* Ca3Mg2Ag (space group C2/m), neutral Mg vacancy (next to 2 Ag, 8 Ca and 4 Mg), 36-atom cell, from the pure elements: SevenNet-0 (machine-learned potential) formation energy 0.27 eV